First-principles data

When PaTaN₃ [Cmcm] (wavelength: 633, thickness: 10) is calculated with r²SCAN, for the best-conducting or the mean polarisation (remark: above a zero of ε1 at 1.13 eV that is too damped to count), the lowest plasmon energy for the most conductive or the average polarisation is 16.57 eV.